Calculated properties

crystal, space group, theory, formation energy [eV/atom]
RhBe8Zn7S16, #1, DFT-r2SCAN, -1.0
Y2AsP, R-3m, DFT-r2SCAN, -1.8
SnNiSc, #62, DFT-r2SCAN, -0.6
Mo5Cu4O17, #2, DFT-r2SCAN, -1.7
Bi2O5Te, #39, DFT-HSE06, -1.1
ordered Hf0.75Ti0.25SnO3, #6, DFT-r2SCAN, -2.6
YCr(BO3)2, R-3, r2SCAN+U, -3.0
ZrMgLi2O4, #44, r2SCAN+rVV10, -3.0
Sn4La10O3, #139, r2SCAN+rVV10, -1.6
Nb7RuSi8O32, #121, DFT-r2SCAN, -2.7
Nb2SrRb2O7, #42, DFT-r2SCAN, -2.9
Ca2HfO4, Pbam, DFT-r2SCAN, -3.5